| Crystal | System | Functional | Remark | Result |
|---|---|---|---|---|
| Cl-doped amorphous In-Zn-O (one Cl_O, In:Zn = 5:1) | at an O site with original In–O bond lengths of 2.04, 2.11 and 2.15 Å, EF at the CBM, referenced to ½Cl2 and ½O2 | HISS | a learned potential made the glass; not checked against measurements; one site in one model; includes a lasting rearrangement of the glass | formation energy (charge -1) 3.36 eV |
| clean amorphous Al2O3 | aniline adsorbed, in-plane cell area 1.11 nm² | optB88-vdW//r2SCAN+rVV10 | not checked against measurements; one patch of a glass that a learned potential made | molecular adsorption energy (negative if bound) -1.82 eV |
| gas-phase dissociative ionization e⁻ + GaH3(py) → GaH2(py) + H⁺ + 2 e⁻ | py: pyridine | PBE0-D3(BJ)//ωB97X-D3(BJ) | not checked against measurements | thermochemical threshold energy at 0 K 16.85 eV |
| a-HfO2 with an OH site density of 6.7 sites/nm² | reaction O-H* + HfCp(NMe2)3 → O-Hf(C5H5)(NMe2)2* + HNMe2 (HfCp(NMe2)3 = (cyclopentadienyl)tris(dimethylamido)hafnium) at a full inhibitor layer of pyrrole (bound by pyrrole + OH* → C4H4N* + H2O; 3.3 per nm²), in-plane cell area 1.19 nm² | rev-vdW-DF2//r2SCAN+rVV10 | not checked against measurements; a surface atom is drawn up, over an unknown barrier; one patch of a glass that a learned potential made; other bonds change too | reaction energy (from the separated reactants to the adsorbed products) -0.09 eV; reaction energy (from the separated reactants to the separated products) -0.15 eV |
| amorphous InGaZnO4 of low density (5.53 g/cm³) | In atom (bonded to 6 O at 2.10 to 2.28 Å), defect-free, quenched sample 8 | r2SCAN with semicore states | such values missed their lab check, which had only other elements; a learned potential made the glass | quadrupole coupling C_Q of ¹¹⁵In -136 MHz |
| SiH2 at the mono-H-terminated Si(111) surface, one H per topmost Si | coverage 0.87 per nm², reacted: SiH3 (with H from the surface, on Si) | r2SCAN+rVV10 | - | net Bader charge on the adsorbate's original atoms 0.72 e; vacuum level shift on adsorption 0.00 eV |
| B2 LuZn | - | PBEsol + Boltzmann transport with electron-phonon scattering | the same calculation in r2SCAN missed its lab check on Hall coefficients for a constant mean free path; may not be converged | ordinary weak-field Hall coefficient at 295 K (negative if electron-like) -0.164 ×10⁻¹⁰ m³/C; phonon-limited Hall mobility at 295 K 0.60 cm²/(V s) |
| dried amorphous SiO2, with strained, exposed Si and 1.4 free OH per nm² | surface O atom (bonded to H and Si, and to Hf of the adsorbate; 0.3 Å below the adsorbate-free surface's top heavy atom) beside intact adsorbed HfCl4, coverage 0.69 per nm² | PBEsol ΔSCF on r2SCAN+rVV10 geometries | its lab check passed, but had no case like this; one small patch, and a learned potential made the glass; the surface is metastable, as it has a lower form; at best metastable, as a reacted form is lower | core-level O 1s binding energy (from the vacuum level of the adsorbate-free surface, calibrated to one measured line) 539.61 eV; core-level O 1s binding-energy shift (relative to the substrate's own line) 1.44 eV |
| amorphous oxide with a metal composition of In:Ga:Zn = 2:1:3 | Ga atom (neighbours O at 1.86, 1.90, 1.92, 2.03 and 2.05 Å; nearest metal Zn at 2.70 Å; 3.94 Å from the defect) at interstitial H (charge +1; as a hydroxyl; nearest metals Zn at 2.5 Å, In at 2.7 Å, In at 2.7 Å, In at 2.7 Å and Zn at 2.9 Å) | DFT (r2SCAN) | not checked against measurements; a learned potential made the glass; includes a lasting rearrangement of the glass; without the cell's charged background, about 0.2 eV higher per unit of positive charge; with the core hole its sign may differ | initial-state Ga 1s binding-energy shift (relative to its element's mean in the defect-free film) 0.14 eV; initial-state Ga 1s binding-energy shift (relative to the same atom without the defect) 0.23 eV |
| diamond-cubic Ge | H_i–Sn_Ge, N↑ − N↓ equivalent to 1 μB at q = 0 and 0 μB at q = -1 | HISS | one charge is never the lowest (negative U); such values missed their lab check | emission width at 0 K (electron capture at charge 0) 0.10 eV; emission width at 0 K (hole capture at charge -1) 0.09 eV |
| amorphous oxide with a metal composition of In:Ga:Zn = 1:1:2 | Ga atom (bonded to 4 O; 3.63 Å from the defect) at an O vacancy holding one H (charge +1; as H on metal; the missing O was bonded to 1 In, 1 Ga and 2 Zn; nearest metals Zn at 2.0 Å, Zn at 2.0 Å, In at 2.2 Å, Ga at 2.5 Å and Zn at 3.4 Å) | DFT (r2SCAN) | not checked against measurements; a learned potential made the glass; without the cell's charged background, about 0.2 eV higher per unit of positive charge; with the core hole its sign may differ | initial-state Ga 1s binding-energy shift (relative to its element's mean in the defect-free film) 0.15 eV; initial-state Ga 1s binding-energy shift (relative to the same atom without the defect) 0.11 eV |
| the gas-phase reaction SiCl(CH3)3 + cyclo[NHSiH2NHSiH2] → Si(CH3)3(cyclo[NSiH2NHSiH2]) + HCl | second reactant: a molecular model of a silazane ring of two Si; surface modeled: silicon nitride | ωB97X-D3(BJ) | a structure keeps a stray imaginary mode | activation entropy at 298 K and 1 bar (from separated reactants, singlet path) -180.4 J/(mol K); zero-point contribution to the activation enthalpy (from separated reactants, singlet path) 9.5 kJ/mol |